1. orthorhombic PtSi (space group Pnma, No. 62), W-for-Pt substitution, 1 out of 16: r2SCAN+SOC electronic DOS in a window of about ±0.4 eV centered on the Fermi energy 0.240 states/eV per atom
2. Ti11SbAl4C8 (space group Aem2), far pair: hybrid DFT (HSE06) electronic DOS in a window of about ±0.4 eV centered on the Fermi energy 0.260 states/eV per atom